When monoclinic PtRu2CoSi4 (No. 6) is calculated with DFT (PBEsol), the formation energy is -0.7 eV/atom. We ran DFT (PBEsol) on rhombohedral La2PtPdBi2 (No. 160) and found that its formation energy is -1.0 eV/atom. When Ba2TiSnO6 (P4/mmm) is calculated with LAK (remark: doubtful: it includes the strain energy of another functional's geometry), the formation energy is -3.0 eV/atom. When a 2D sheet of InGaS2 is calculated with SevenNet-l3i5 (machine-learned potential), the formation energy is -0.6 eV/atom.